{"compound": "ScRuPtGa", "space_group": "#216", "system": "ruthenium-99 Mössbauer spectra", "method": "r²SCAN", "ruthenium isomer shift referenced to metallic ruthenium [mm/s]": -0.63, "Ru Mössbauer quadrupole coupling constant e²qQ [mm/s]": 0.00}